When Rb<sub>3</sub>Bi<sub>2</sub>InS<sub>6</sub> (space group C2/m) is calculated with r2SCAN+rVV10, the d<sub>NN</sub>(In–S) is 2.68 Å, the d<sub>NN</sub>(Bi–S) is 2.84 Å and the d<sub>NN</sub>(Rb–S) is 3.26 Å.
We ran DFT (r2SCAN) on EuPtH6 (space group R-3m) and found that its calculated band gap including spin-orbit coupling is 0.00 eV.